DFT results

Q: What does DFT-r2SCAN give for CaNi2O4 (P2/c)?
A: The largest spin moment on one atom is 0.880 μB.